Calculated properties

Within DFT-r2SCAN, ordered PbS0.5Se0.5 in C2/m (-2% biaxial strain in the (001) plane) is found to have a strain energy per atom of 7.541 meV atom⁻¹ and a mean in-plane normal stress in the tension-positive convention of -2.197 GPa. ordered NbAs0.5P0.5 in Pc (+3.6% shear strain between [100] and [010]) was studied in PET-OMat-S+D3(BJ) (machine-learned potential), where its strain energy per atom equals 4.633 meV atom⁻¹ and its shear component of the stress tensor equals 2.513 GPa. Within DFT-r2SCAN, ordered Mg0.5Cd0.5SiP2 in I-4 (+2.4% biaxial strain in the (001) plane, other dimensions held) is found to have a strain energy per atom of 13.18 meV atom⁻¹ and a mean in-plane normal stress in the tension-positive convention of 3.969 GPa. orthorhombic tridymite (SiO2) in C2221 (-1% biaxial strain in the (001) plane) was studied in DFT-PBEsol, where its strain energy per atom equals 0.555 meV atom⁻¹ and its mean in-plane normal stress in the tension-positive convention equals -0.587 GPa. Within vdW-DF-cx, Ag3Tl2BiO6 in C2/m (+0.8% biaxial strain in the (100) plane) is found to have a strain energy per atom of 0.449 meV atom⁻¹ and a mean in-plane normal stress in the tension-positive convention of 0.487 GPa. Within PET-OMat-S (machine-learned potential), Zr2PdSb3 in P-4m2 (+3% biaxial strain in the (001) plane, other dimensions held) is found to have a strain energy per atom of 23.97 meV atom⁻¹ and a mean in-plane normal stress in the tension-positive convention of 5.294 GPa. ZnTe in P6422 (+1.5% uniaxial strain along [0001]) was studied in DFT (LDA), where its strain energy per atom equals 1.261 meV atom⁻¹ and its tension-positive uniaxial stress equals 1.113 GPa. ordered LiAl0.5Ga0.5I4 in C2 (-0.75% uniaxial strain along [001]) was studied in DFT-PBEsol, where its strain energy per atom equals 0.036 meV atom⁻¹ and its tension-positive uniaxial stress equals -0.041 GPa. Within DFT-r2SCAN, BaCu2GeS3Se in P1 (-1% biaxial strain in the (100) plane) is found to have a strain energy per atom of 1.245 meV atom⁻¹ and a mean in-plane normal stress in the tension-positive convention of -0.872 GPa. SC16 GaAs (+2% uniaxial strain along [001]) was studied in SevenNet-l3i5 (machine-learned potential), where its strain energy per atom equals 2.002 meV atom⁻¹ and its tension-positive uniaxial stress equals 1.471 GPa. cubic SrTiO3 in Pm-3m (+2.25% shear strain between [110] and [001]) was studied in SCAN+rVV10, where its strain energy per atom equals 2.411 meV atom⁻¹ and its shear component of the stress tensor equals 2.817 GPa. zinc-blende InP in F-43m (-1% biaxial strain in the (110) plane) was studied in GFN1-xTB (tight binding), where its strain energy per atom equals 1.849 meV atom⁻¹ and its mean in-plane normal stress in the tension-positive convention equals -1.125 GPa.